[r2SCAN+rVV10] glassy Si58C19O7H16 (at.%, density 2.481 g/cm³) (remark: a learned potential made the glass): pressure = 1.1 GPa